Calculated properties

Within binary-encounter-Bethe (BEB) theory on Hartree-Fock orbitals with an ωB97M-V threshold, gaseous Hacnac (name: 4-methylamino-3-penten-2-one) (remark: not checked against measurements) is found to have a total electron-impact ionization cross section at 50 eV of 16.1 Å², a total electron-impact ionization cross section at 70 eV of 17.5 Å², a total electron-impact ionization cross section at 100 eV of 17.3 Å², a total electron-impact ionization cross section at 200 eV of 14.0 Å², a total electron-impact ionization cross section at 500 eV of 8.35 Å² and a total electron-impact ionization cross section at 1000 eV of 5.09 Å².
dissociation of adsorbed Si2H6 into 2 adsorbed SiH3 on Ru(0001) at a Si precoverage of 11.8 nm⁻² (1.02 nm² cell) was studied in harmonic transition-state theory on rev-vdW-DF2 (remark: this method missed its lab check on clean surfaces' barriers; the layer has a lower arrangement that the search missed; a lower path, on which other bonds change too, may exist), where its log10 of the forward rate constant in s⁻¹ (200 °C) equals 4.5, its log10 of the forward rate constant in s⁻¹ (300 °C) equals 5.7, its log10 of the forward rate constant in s⁻¹ (400 °C) equals 6.5 and its log10 of the reaction probability per collision from the gas (300 °C) equals -6.4.
Pt on Ti's site in TiAl3 (space group I4/mmm) was studied in PBEsol on r2SCAN geometries (remark: not checked against measurements), where its solution energy (against bulk Pt and bulk Ti) equals 0.15 eV.
Within ωB97M-V//ωB97X-D3(BJ), the gas-phase ion-pair formation e⁻ + SiH2BrI → SiH2Br⁺ + I⁻ + e⁻ (remark: not checked against measurements) is found to have a thermochemical threshold energy at 0 K of 7.86 eV.
An O atom (bonded to 4 In; 3.23 Å from the defect) at interstitial H (charge -1; as a hydroxyl; nearest metals In at 2.5 Å, Ga at 2.5 Å, In at 2.6 Å, In at 2.6 Å and In at 2.9 Å) in indium gallium oxide (amorphous, 2 In per 1 Ga) was studied in HSE06 on r2SCAN geometries (remark: such values missed their lab check; a learned potential made the glass; it may ionize in a larger cell; metals trap two of the electrons, and in HSE06 such forms are almost never as stable as charge +1; includes a lasting rearrangement of the glass), where its quadrupole coupling C_Q of ¹⁷O equals 3.76 MHz.
the splitting of surface-bound SiClN(C(CH3)(NCH(CH3)2))(CH(CH3)2) into surface-bound SiCl and N,N'-diisopropylacetamidinate fragments on the Si-terminated (111) face of CoSi2 (iPr-amd: N,N'-diisopropylacetamidinate) was studied in harmonic transition-state theory on optB88-vdW//rev-vdW-DF2 (remark: the same calculation in rev-vdW-DF2 missed its lab check on barriers), where its log10 of the forward rate constant in s⁻¹ (200 °C) equals -0.4, its log10 of the forward rate constant in s⁻¹ (300 °C) equals 2.0, its log10 of the forward rate constant in s⁻¹ (400 °C) equals 3.6 and its log10 of the backward rate constant in s⁻¹ (300 °C, per site at unit coverages) equals 4.8.
Within PBEsol on HSE06 geometries, Cu incorporated on the Zr sublattice in monoclinic zirconia (space group P21/c) (charge 0, spin 1/2, about C1 symmetry, nucleus: Zr with 7 O at 2.04 to 2.27 Å, 4.74 Å from the atom with the most spin) (remark: hardly checked against measurements for such a metal; the isotropic part lacks core polarization) is found to have an axial ⁹¹Zr hyperfine coupling b (A∥ = a + 2b) of -1.06 MHz.
gaseous Ru(dmae) (name: (2-dimethylaminoethoxo)ruthenium) was studied in PBE0-D3(BJ)//ωB97X-D3(BJ) (remark: not checked against measurements; a ground state's spin is unsure), where its vertical ionization energy equals 5.62 eV, its adiabatic ionization energy equals 5.57 eV and its adiabatic electron affinity equals 0.56 eV.